Calculated properties

When α-Ta (100) on tetragonal NiSi3P4 (100) is calculated with r2SCAN+rVV10, the shortest distance across is 2.40 Å and the interface dipole is -0.93 eV. We ran r2SCAN+rVV10 on Pm-3m NdCd(100) on I41/amd HfSiO4(101) and found that its shortest distance across is 2.40 Å and its interface dipole is 1.06 eV. We ran r2SCAN+rVV10 on Ccce AuSn4(010) on Pm-3m BaSnO3(100) and found that its shortest distance across is 2.13 Å and its interface dipole is 0.23 eV. We ran r2SCAN+rVV10 on cubic ScAl3 (111) on orthorhombic Al4CO4 (110) and found that its shortest distance across is 1.80 Å and its interface dipole is -0.03 eV.